Relaxed structures from a DFT study of these cases:
- C on O's site with added H near the interface of amorphous HfO2 on amorphous InGaZnO4
- C on O's site near the interface of amorphous HfO2 on amorphous InGaZnO4

They can include metastable forms and reference structures, such as a clean host or a free molecule. Learned potentials proposed many of the starting structures, and made any amorphous part.

A periodic cell (CGa20HHf40In20O159Zn20, charge +5), relaxed in r2SCAN:
261
Lattice="11 0 0 0 11 0 0 0 26.3517" pbc="T T T"
O 7.856 1.016 0.127
O 6.032 8.384 0.239
O 5.187 0.034 0.441
O 4.369 5.688 0.432
C 10.928 6.282 0.562
Ga 1.057 4.547 0.768
O 3.409 8.22 0.794
In 9.593 2.272 0.903
Zn 5.071 1.936 1.005
O 0.313 7.408 0.983
H 7.158 3.007 1.481
O 7.808 9.694 1.614
In 9.835 9.047 1.72
O 0.819 9.951 1.733
O 0.718 2.624 1.76
O 7.106 5.408 1.847
Zn 6.944 7.471 1.764
In 1.869 0.861 1.923
In 4.774 9.573 1.894
Zn 7.439 0.55 2.118
O 6.588 2.603 2.154
In 3.561 6.522 2.171
O 1.969 5.089 2.291
O 3.665 2.019 2.361
O 8.755 7.368 2.525
O 9.318 3.76 2.639
O 9.168 1.141 2.888
Ga 8.819 5.518 2.884
O 5.247 7.733 2.919
O 3.109 10.379 2.982
Zn 3.047 3.647 3.079
Zn 6.06 4.289 3.138
O 5.913 10.945 3.219
O 2.006 7.516 3.257
Ga 1.554 9.265 3.501
In 0.142 3.066 3.709
O 4.392 5.006 3.721
Zn 4.181 0.824 3.948
O 10.431 9.262 3.857
O 1.029 1.018 4.112
Zn 8.271 2.516 4.065
O 10.425 5.944 4.052
Ga 1.273 5.953 4.051
O 1.691 4.077 4.598
O 7.686 5.913 4.553
In 10.081 0.21 4.658
In 9.196 7.673 4.683
In 5.775 7.161 4.828
Ga 6.686 10.356 4.801
O 6.706 3.288 4.911
O 7.253 8.651 5.017
O 9.905 2.672 5.305
O 1.951 9.434 5.343
O 8.043 0.489 5.423
O 3.647 2.208 5.448
O 2.468 6.304 5.524
O 5.189 0.005 5.704
In 3.476 4.461 5.822
Ga 7.181 4.76 5.941
In 1.888 0.614 6.088
Zn 5.438 2.044 6.09
Ga 2.674 7.968 6.219
O 5.506 5.585 6.266
O 4.559 8.229 6.48
O 10.895 10.819 6.556
O 9.769 7.635 6.675
Ga 10.569 3.213 6.953
Zn 0.154 8.933 7.076
Ga 8.007 0.935 7.247
Ga 4.671 10.005 7.186
O 8.261 4.848 7.408
O 0.981 2.045 7.502
O 0 4.905 7.511
O 6.601 2.112 7.575
O 2.988 10.598 7.645
Ga 9.607 6.149 7.72
Zn 5.394 6.882 7.784
O 1.76 7.785 7.799
O 9.289 2.228 7.914
O 3.076 4.466 7.874
Zn 1.649 5.841 8.24
O 5.954 10.381 8.379
O 8.69 10.674 8.352
O 7.138 7.226 8.588
In 10.605 0.658 8.734
Zn 2.222 2.848 8.713
O 0.371 9.652 8.944
In 7.782 3.401 8.98
In 7.552 9.156 9.14
Ga 2.254 9.813 9.231
Zn 5.591 1.165 9.257
O 4.114 2.52 9.301
O 4.508 6.28 9.362
O 10.149 6.762 9.442
Ga 4.351 4.385 9.581
O 3.685 8.833 9.873
O 6.223 4.429 10.086
O 2.093 5.709 10.19
Ga 10.767 8.424 10.203
O 1.944 0.27 10.293
O 7.164 1.814 10.279
In 6.386 6.614 10.545
O 1.527 2.852 10.56
O 8.972 3.972 10.587
Ga 3.14 7.173 10.596
O 10.067 1.165 10.703
O 9.14 9.158 10.724
Ga 9.628 5.664 10.853
O 6.425 8.809 10.93
O 4.953 0.497 11.005
O 1.376 8.176 11.101
Ga 4.816 9.715 11.123
In 3.273 1.692 11.194
In 8.251 0.433 11.381
O 3.747 4.035 11.53
Ga 1.731 4.412 11.486
O 8.193 6.467 11.642
Zn 0.612 0.401 11.676
Zn 6.795 3.218 11.726
O 10.96 5.008 11.934
O 4.601 6.779 11.905
In 9.836 3.042 12.307
In 8.685 8.468 12.719
O 0.019 9.855 12.699
Ga 4.516 5.156 12.754
O 4.192 9.319 12.782
O 7.971 2.082 12.905
Ga 1.032 8.32 12.992
O 6.231 4.471 13.149
O 2.802 1.032 13.163
O 10.972 1.6 13.245
O 8.053 10.479 13.193
O 10.427 7.327 13.314
O 1.601 3.954 13.393
O 1.998 6.687 13.39
Zn 5.532 8.132 13.398
Zn 7.833 5.74 13.61
O 7.234 7.553 13.832
O 9.414 4.514 13.982
Hf 0.281 5.59 14.045
Zn 3.336 10.355 14.096
Zn 10.406 10.827 14.157
Hf 1.661 2.194 14.328
O 4.214 5.419 14.569
Hf 7.602 0.987 14.705
O 1.898 8.871 14.682
O 5.847 2.288 15.08
Hf 3.017 7.078 15.154
O 4.746 8.114 15.233
Hf 5.679 4.246 15.32
O 0.857 0.37 15.549
O 9.15 10.981 15.592
O 6.171 10.883 15.684
O 8.669 2.425 15.798
O 3.113 2.659 15.755
O 0.387 2.911 15.799
O 7.316 5.284 15.772
O 1.716 5.564 15.801
O 10.274 6.034 15.849
O 3.518 10.672 16.021
Hf 9.173 4.365 16.177
Hf 4.627 1.276 16.442
O 7.611 8.405 16.64
Hf 5.816 9.096 16.605
Hf 1.414 9.727 16.63
Hf 10.291 1.341 16.7
O 2.485 7.819 17.04
O 10.887 8.316 17.042
Hf 1.854 3.415 17.319
O 5.384 4.281 17.285
Hf 0.649 6.433 17.343
O 10.86 4.28 17.636
O 5.181 7.401 17.82
Hf 9.074 8.97 17.859
O 10.508 10.653 17.88
O 5.901 1.45 18.009
Hf 6.707 6.036 18.014
O 8.304 4.637 18.051
O 3.517 2.302 18.216
O 1.104 1.848 18.295
O 2.316 10.213 18.314
O 9.438 2.049 18.429
O 2.117 5.167 18.495
O 5.176 9.888 18.491
O 8.002 10.52 18.616
O 8.134 7.318 18.896
Hf 3.66 8.444 18.892
Hf 5.272 3.171 19.056
O 10.58 6.131 19.203
Hf 9.775 3.911 19.335
Hf 2.563 0.883 19.533
O 1.752 7.735 19.521
O 5.859 5.245 19.613
Hf 6.32 0.201 19.696
Hf 9.632 0.46 19.683
O 10.005 8.962 19.92
O 6.898 2.487 20.134
O 4.581 1.243 20.331
Hf 1.329 5.753 20.273
O 3.024 9.915 20.52
O 0.487 0.208 20.603
O 0.499 3.966 20.614
Hf 9.242 7.079 20.566
O 4.313 7.551 20.609
O 4.134 3.761 20.663
Hf 0.971 9.094 20.769
O 9.578 2.313 20.929
O 8.795 5.005 20.856
O 8.141 0.088 21.038
O 2.288 1.965 21.311
Hf 4.609 5.57 21.364
O 0.177 7.159 21.546
O 5.939 9.923 21.46
Hf 7.61 3.49 21.691
O 7.84 7.863 21.84
Hf 0.406 2.274 21.857
O 2.549 5.905 21.868
Hf 4.138 2.281 22.24
O 6.472 5.194 22.162
Hf 4.105 9.272 22.154
O 2.065 8.73 22.481
Hf 7.701 9.918 22.56
O 4.019 0.191 22.858
O 6.205 2.375 22.865
O 4.17 4.269 23.099
O 9.727 9.21 23.075
O 4.971 7.612 23.231
Hf 6.835 6.787 23.311
Hf 1.613 6.969 23.313
O 8.625 3.186 23.425
O 0.686 0.875 23.462
O 0.402 3.418 23.537
O 8.587 0.384 23.917
O 10.958 6.195 24.083
O 8.503 6.083 24.151
O 3.291 2.155 24.269
O 7.51 8.59 24.338
Hf 10.414 10.685 24.416
O 6.203 0.1 24.488
Hf 9.784 4.478 24.523
Hf 7.303 2.026 24.629
Hf 9.628 7.788 24.566
O 2.934 6.33 24.678
O 0.577 8.778 24.772
O 3.68 9.303 24.78
Hf 4.144 0.253 24.879
O 5.864 5.836 24.915
Hf 1.268 2.2 25.054
Hf 4.058 4.317 25.079
Hf 4.497 7.408 25.449
O 5.547 2.968 25.715
O 10.765 0.993 25.93
O 8.242 3.581 25.864
O 9.346 9.374 25.914
O 10.829 3.574 25.986
O 2.351 3.752 26.023
Hf 7.261 9.98 25.957
O 2.38 0.47 26.135
Zn 6.815 4.874 26.345
O 9.776 6.184 26.341
In 1.852 9.281 26.307

A periodic cell (CGa20HHf40In20O159Zn20, charge +7), relaxed in r2SCAN:
261
Lattice="11 0 0 0 11 0 0 0 26.3517" pbc="T T T"
O 7.863 0.913 0.046
O 10.66 4.191 0.023
Zn 6.842 4.495 -0.002
O 8.7 6.951 0.061
O 6.02 8.347 0.216
O 5.322 10.986 0.396
O 4.461 5.802 0.655
O 3.336 8.115 0.811
In 9.584 2.435 0.944
Ga 1.262 4.237 0.866
Zn 5.259 1.939 1.022
C 9.205 7.217 1.167
O 10.458 7.588 1.239
Zn 6.209 6.731 1.357
O 0.942 10.133 1.61
O 7.794 9.683 1.69
In 9.916 9.994 1.711
In 1.935 1.008 1.84
In 4.818 9.447 1.789
O 6.994 5.067 1.872
O 0.805 2.795 2.016
Zn 7.369 0.636 2.063
O 1.569 5.512 2.09
O 3.718 2.074 2.239
O 8.504 7.181 2.249
H 7.469 9.042 2.334
O 6.638 2.345 2.394
O 9.378 0.91 2.523
In 3.463 6.489 2.499
Ga 0.464 6.87 2.697
O 3.27 10.43 2.736
O 9.221 3.669 2.806
O 5.298 7.657 2.846
Ga 8.466 5.34 3.005
Zn 5.884 3.908 3.133
O 1.816 7.893 3.165
O 5.951 10.722 3.298
Ga 1.752 9.68 3.577
Zn 4.362 0.743 3.714
Zn 3.092 3.161 3.666
O 4.298 4.75 3.653
In 0.133 3.868 3.813
O 10.267 5.978 3.754
O 10.191 9.314 3.768
O 1.219 0.545 3.97
Zn 8.188 2.43 4.043
In 10.228 0.36 4.645
O 7.723 6.001 4.593
O 1.872 4.015 4.841
In 9.173 7.744 4.756
O 3.579 6.908 4.887
In 5.721 7.316 4.859
O 7.311 8.678 4.916
Ga 6.858 10.416 4.857
O 6.708 3.342 5.008
O 8.184 0.712 5.196
O 3.72 1.783 5.22
O 10.215 2.597 5.189
O 2.356 9.596 5.347
In 3.529 5.003 5.739
Ga 7.187 4.822 5.988
In 2.05 0.61 6.119
Zn 5.355 2.163 6.123
O 5.897 0.131 6.242
Ga 3.007 8.108 6.157
O 5.617 5.731 6.307
O 0.045 10.666 6.473
O 9.884 7.566 6.648
O 4.814 8.46 6.687
Ga 10.668 3.078 6.952
Zn 0.378 8.771 7.016
Ga 7.764 1.011 7.127
O 8.304 4.89 7.421
O 1.826 7.44 7.354
O 0.043 4.796 7.467
Ga 4.906 10.145 7.479
O 1.023 1.913 7.585
O 6.487 2.288 7.652
O 3.243 4.539 7.684
Ga 9.708 6.098 7.715
O 3.172 10.719 7.719
O 9.219 2.175 7.753
Zn 5.586 7.006 7.834
O 8.513 10.557 7.955
Zn 1.68 5.642 8.248
In 10.422 0.406 8.454
O 7.281 7.263 8.695
O 0.621 9.559 8.884
In 7.826 3.464 8.975
O 5.844 10.445 8.983
Zn 2.028 2.285 9.185
O 4.556 6.431 9.323
In 7.616 9.207 9.262
Ga 2.418 10.015 9.306
Ga 4.206 4.535 9.379
O 10.33 6.696 9.395
Zn 5.513 1.395 9.466
O 3.956 2.666 9.532
O 3.714 8.906 9.954
O 6.131 4.464 10.077
O 2.408 5.445 10.166
Ga 10.925 8.383 10.169
O 2.162 0.487 10.302
O 7.211 1.927 10.258
O 10.115 0.95 10.407
O 9.04 3.992 10.611
In 6.395 6.596 10.591
Ga 3.203 7.175 10.605
O 9.291 9.085 10.63
Ga 9.668 5.708 10.833
O 1.377 2.772 10.965
O 1.457 7.966 11.107
O 6.523 8.79 11.084
Ga 4.951 9.841 11.112
O 5.084 0.659 11.299
In 8.344 0.643 11.378
Zn 0.655 0.621 11.578
In 3.417 1.833 11.579
Zn 6.797 3.344 11.716
Ga 1.74 4.415 11.682
O 8.227 6.464 11.661
O 4.607 6.756 11.926
O 0.013 5.197 11.963
O 3.578 3.929 12.074
In 9.867 3.242 12.471
In 8.617 8.47 12.59
O 0.287 9.96 12.585
O 4.213 9.376 12.745
O 7.946 2.18 12.894
Ga 4.523 5.208 12.888
Ga 1.088 8.347 12.991
O 8.158 10.531 13.079
O 10.789 1.571 13.223
O 6.273 4.558 13.197
O 2.69 1.019 13.346
O 2.038 6.683 13.446
O 10.426 7.484 13.379
Zn 5.528 8.195 13.396
O 1.254 3.933 13.604
Zn 7.839 5.842 13.74
O 7.238 7.646 13.867
Zn 10.262 10.727 13.968
O 9.399 4.602 14.057
Hf 0.25 5.725 14.132
Zn 3.319 10.313 14.11
Hf 1.452 2.125 14.442
Hf 7.482 0.994 14.632
O 4.281 5.455 14.722
O 1.898 8.852 14.74
O 5.706 2.264 15.036
Hf 3.038 7.088 15.226
Hf 5.76 4.236 15.336
O 4.745 8.175 15.252
O 9.005 10.898 15.471
O 0.703 0.335 15.551
O 6.112 10.85 15.671
O 8.474 2.394 15.765
O 2.906 2.584 15.846
O 7.373 5.297 15.844
O 1.683 5.633 15.839
O 0.148 2.824 15.959
O 10.234 6.033 15.953
O 3.416 10.685 16.047
Hf 9.244 4.282 16.245
Hf 4.545 1.263 16.447
Hf 10.055 1.188 16.611
Hf 5.862 9.063 16.631
Hf 1.408 9.75 16.645
O 7.597 8.199 16.787
O 2.49 7.832 17.118
O 10.893 8.306 17.099
O 5.423 4.253 17.285
Hf 0.658 6.436 17.402
Hf 1.799 3.345 17.45
O 10.92 4.332 17.709
O 5.166 7.375 17.834
O 10.503 10.633 17.891
O 5.906 1.415 17.989
Hf 6.785 6.079 17.965
Hf 9.096 8.868 17.962
O 8.355 4.616 18.088
O 3.539 2.244 18.233
O 2.314 10.228 18.349
O 9.426 2.045 18.375
O 5.174 9.864 18.496
O 2.171 5.127 18.551
O 8.033 10.476 18.583
O 1.107 1.952 18.671
Hf 3.644 8.436 18.887
Hf 5.324 3.157 19.017
O 8.162 7.263 19.019
O 10.622 6.123 19.299
Hf 9.822 3.88 19.358
Hf 2.602 0.853 19.593
O 5.912 5.24 19.599
O 1.758 7.721 19.625
Hf 6.357 0.18 19.653
Hf 9.685 0.467 19.667
O 10.052 8.886 19.99
O 6.925 2.461 20.129
Hf 1.388 5.719 20.302
O 4.618 1.185 20.352
O 4.204 3.725 20.644
O 4.35 7.542 20.63
O 2.993 9.869 20.584
O 0.477 0.162 20.704
Hf 9.27 7.015 20.668
O 0.507 3.984 20.75
O 9.628 2.275 20.889
O 8.828 4.959 20.87
Hf 0.983 9.065 20.899
O 8.175 0.048 20.997
Hf 4.709 5.553 21.303
O 2.336 1.941 21.389
O 5.976 9.888 21.43
Hf 7.64 3.485 21.676
O 0.2 7.061 21.719
Hf 0.437 2.247 21.847
O 2.627 5.833 21.888
O 7.845 7.848 21.898
Hf 4.173 9.184 22.116
Hf 4.234 2.23 22.175
O 6.526 5.198 22.193
Hf 7.721 9.898 22.525
O 2.139 8.619 22.595
O 4.064 0.114 22.852
O 6.276 2.325 22.873
O 4.266 4.223 23.069
O 9.791 9.25 23.119
Hf 1.656 6.843 23.319
O 5.046 7.609 23.315
O 8.712 3.187 23.37
Hf 6.905 6.745 23.406
O 0.796 0.832 23.456
O 0.471 3.399 23.642
O 8.679 0.46 23.778
O 8.706 6.06 24.005
O 3.472 2.13 24.227
O 6.31 10.953 24.347
O 7.615 8.556 24.373
Hf 10.421 10.755 24.441
Hf 7.446 1.955 24.544
Hf 9.895 4.469 24.522
O 0.086 6.266 24.47
Hf 9.721 7.851 24.643
O 3.022 6.165 24.693
Hf 4.277 0.218 24.827
Hf 1.501 2.087 24.926
O 0.549 8.925 24.897
O 3.722 9.29 24.871
Hf 4.161 4.279 24.996
O 5.898 5.736 25.002
Hf 4.444 7.364 25.482
O 5.646 2.942 25.715
O 8.382 3.47 25.776
O 10.847 1.275 25.905
Hf 7.22 9.937 25.893
O 2.444 3.63 25.999
O 9.344 9.624 25.955
O 2.487 0.524 26.057
In 1.979 9.381 26.274

A periodic cell (CGa20HHf40In20O159Zn20, charge +7), relaxed in r2SCAN:
261
Lattice="11 0 0 0 11 0 0 0 26.3517" pbc="T T T"
O 7.923 0.993 0.007
In 1.983 9.302 0.002
O 10.608 4.234 0.113
O 8.873 7.012 0.092
O 6.038 8.317 0.159
O 5.361 10.985 0.412
O 4.461 5.546 0.455
In 9.457 2.438 0.905
Ga 1.238 4.312 0.908
O 3.352 7.983 0.925
Zn 5.25 1.931 1.006
C 9.403 7.219 1.206
O 10.64 7.537 1.332
Zn 6.737 7.056 1.442
O 7.748 9.701 1.581
O 0.861 10.097 1.635
In 9.802 10.056 1.659
In 1.884 1.009 1.77
In 4.947 9.393 1.782
O 7.001 5.152 1.862
Zn 7.304 0.522 2.061
O 0.953 2.893 2.116
O 1.714 5.666 2.066
O 3.719 2.02 2.233
O 6.685 2.303 2.347
In 3.757 6.249 2.288
O 8.647 7.161 2.271
O 3.284 10.387 2.542
O 9.385 0.944 2.571
O 9.207 3.597 2.812
O 5.398 7.566 2.801
Ga 0.581 6.826 2.87
Ga 8.51 5.277 2.981
Zn 5.94 3.878 3.094
O 5.896 10.672 3.355
Zn 3.055 3.133 3.628
O 4.339 4.683 3.632
Ga 1.943 9.771 3.617
Zn 4.305 0.689 3.701
O 10.29 5.869 3.773
O 9.841 9.358 3.843
In 0.101 3.808 3.865
O 1.056 8.202 3.89
H 10.78 8.955 3.88
O 1.234 0.524 3.959
Zn 8.111 2.323 3.952
O 7.709 5.923 4.559
In 10.236 0.43 4.674
O 3.499 6.939 4.746
O 1.877 4.04 4.817
In 5.641 7.312 4.849
In 9.025 7.617 4.822
Ga 6.855 10.358 4.873
O 6.69 3.283 4.979
O 7.232 8.615 5.092
O 8.172 0.674 5.201
O 3.704 1.783 5.201
O 10.243 2.557 5.254
O 2.847 9.782 5.251
In 3.483 5.043 5.701
Ga 7.142 4.764 5.96
Zn 5.345 2.123 6.103
Ga 2.98 8.149 6.065
In 2.1 0.622 6.154
O 5.901 0.097 6.262
O 5.577 5.705 6.259
O 0.137 10.59 6.417
O 9.827 7.521 6.671
O 4.777 8.38 6.715
Ga 10.639 3.065 7.015
Zn 0.32 8.708 7.033
Ga 7.731 0.962 7.13
O 1.806 7.443 7.241
O 8.258 4.841 7.397
O 10.994 4.788 7.511
Ga 4.886 10.088 7.465
O 0.996 1.877 7.607
O 6.466 2.261 7.646
O 3.22 4.574 7.657
O 9.196 2.129 7.771
Ga 9.625 6.073 7.763
Zn 5.594 6.953 7.829
O 3.174 10.712 7.764
O 8.531 10.507 7.926
Zn 1.652 5.648 8.226
In 10.423 0.365 8.443
O 7.306 7.203 8.685
O 0.606 9.525 8.88
In 7.8 3.43 8.978
O 5.849 10.402 8.96
Zn 2.008 2.256 9.199
In 7.611 9.165 9.242
O 4.562 6.406 9.33
Ga 2.402 9.992 9.327
Zn 5.494 1.365 9.438
Ga 4.178 4.521 9.366
O 10.316 6.692 9.407
O 3.934 2.655 9.504
O 3.705 8.878 9.95
O 6.119 4.434 10.078
O 2.384 5.447 10.15
Ga 10.908 8.378 10.195
O 2.135 0.465 10.315
O 7.191 1.893 10.255
O 10.106 0.925 10.394
O 9.04 3.976 10.593
In 6.39 6.563 10.597
Ga 3.197 7.158 10.614
O 9.269 9.079 10.63
Ga 9.66 5.692 10.84
O 1.368 2.761 10.969
O 1.451 7.969 11.112
O 6.513 8.756 11.063
Ga 4.949 9.815 11.096
O 5.055 0.637 11.259
In 8.339 0.62 11.371
Zn 0.635 0.617 11.586
In 3.406 1.822 11.573
Zn 6.769 3.318 11.715
Ga 1.731 4.407 11.677
O 8.22 6.447 11.665
O 4.596 6.743 11.93
O 3.578 3.926 12.041
O 0.005 5.181 11.964
In 9.846 3.234 12.473
In 8.61 8.461 12.597
O 0.257 9.949 12.58
O 4.216 9.373 12.737
O 7.934 2.17 12.883
Ga 4.512 5.194 12.891
Ga 1.08 8.347 12.998
O 8.139 10.522 13.078
O 10.784 1.573 13.222
O 6.264 4.547 13.194
O 2.69 1.02 13.346
O 2.033 6.682 13.445
O 10.42 7.472 13.371
Zn 5.519 8.184 13.395
O 1.269 3.934 13.602
Zn 7.833 5.83 13.743
O 7.229 7.633 13.864
Zn 10.257 10.727 13.974
O 9.397 4.597 14.056
Hf 0.251 5.718 14.133
Zn 3.326 10.311 14.105
Hf 1.453 2.127 14.446
Hf 7.474 0.995 14.633
O 4.274 5.453 14.721
O 1.895 8.857 14.732
O 5.699 2.268 15.038
Hf 3.036 7.094 15.224
O 4.742 8.178 15.247
Hf 5.756 4.239 15.342
O 0.697 0.342 15.54
O 8.998 10.903 15.469
O 6.104 10.857 15.668
O 8.467 2.401 15.758
O 2.902 2.589 15.848
O 7.371 5.298 15.844
O 1.684 5.637 15.841
O 10.234 6.036 15.947
O 0.145 2.834 15.957
O 3.411 10.691 16.035
Hf 9.243 4.287 16.25
Hf 4.538 1.268 16.451
Hf 10.05 1.2 16.604
Hf 5.864 9.068 16.628
Hf 1.407 9.764 16.644
O 7.609 8.236 16.765
O 2.491 7.846 17.113
O 10.893 8.317 17.089
O 5.417 4.258 17.287
Hf 0.656 6.448 17.401
Hf 1.801 3.362 17.456
O 10.924 4.348 17.707
O 5.173 7.383 17.829
O 10.516 10.651 17.879
O 5.903 1.427 17.988
Hf 6.78 6.077 17.978
Hf 9.098 8.892 17.952
O 8.36 4.627 18.09
O 3.535 2.252 18.235
O 2.319 10.257 18.337
O 9.432 2.064 18.366
O 5.184 9.874 18.491
O 2.172 5.144 18.558
O 8.045 10.504 18.577
O 1.102 1.986 18.691
Hf 3.648 8.453 18.879
Hf 5.32 3.163 19.024
O 8.161 7.281 19.003
O 10.63 6.143 19.294
Hf 9.834 3.897 19.361
Hf 2.598 0.871 19.605
O 5.909 5.239 19.6
O 1.763 7.747 19.623
Hf 6.37 0.203 19.651
Hf 9.704 0.49 19.662
O 10.06 8.908 19.974
O 6.933 2.478 20.121
Hf 1.394 5.752 20.31
O 4.62 1.2 20.363
O 4.195 3.729 20.648
O 4.363 7.553 20.62
O 3.005 9.888 20.562
O 0.495 0.176 20.695
Hf 9.277 7.043 20.652
O 0.509 4.021 20.77
O 9.646 2.296 20.881
O 8.831 4.985 20.858
Hf 0.986 9.09 20.903
O 8.194 0.079 20.988
Hf 4.694 5.548 21.316
O 2.334 1.96 21.406
O 5.997 9.925 21.424
Hf 7.638 3.519 21.668
O 0.2 7.1 21.721
Hf 0.437 2.29 21.865
O 2.629 5.875 21.894
O 7.876 7.898 21.882
Hf 4.195 9.194 22.076
Hf 4.231 2.242 22.196
O 6.527 5.234 22.178
Hf 7.743 9.94 22.524
O 2.166 8.656 22.584
O 6.274 2.351 22.847
O 4.053 0.09 22.888
O 4.262 4.231 23.068
O 9.844 9.301 23.084
Hf 1.66 6.892 23.338
O 5.057 7.676 23.336
O 8.71 3.225 23.364
Hf 6.92 6.789 23.383
O 0.808 0.86 23.454
O 0.448 3.411 23.676
O 8.699 0.49 23.776
O 8.71 6.093 24.004
O 3.477 2.133 24.263
O 6.312 0.011 24.365
O 7.657 8.589 24.359
Hf 10.441 10.771 24.422
Hf 7.431 2.001 24.532
O 0.092 6.258 24.467
Hf 9.879 4.5 24.558
Hf 9.75 7.872 24.594
O 3.018 6.182 24.666
Hf 4.275 0.189 24.858
Hf 1.496 2.093 24.94
O 5.938 5.785 24.934
O 0.608 8.877 24.879
Hf 4.12 4.252 25.023
O 3.717 9.262 25.014
Hf 4.483 7.312 25.471
O 5.642 2.945 25.71
O 8.323 3.561 25.762
O 10.858 1.31 25.948
O 9.412 9.632 25.894
Hf 7.285 9.972 25.906
O 2.377 3.656 26.01
O 2.457 0.499 26.06
Zn 6.745 4.589 26.348
